Crystal  Symmetry  Functional  Remark  Energy of mixing from YScN2 and YAlN2 in the P4/mmm structure [meV/atom]
tetragonal Y2ScAlN4  I4/mmm  PET-OMat-S+D3(BJ) (machine-learned potential)  doubtful: the cell and its end members may not have kept one structure  6.017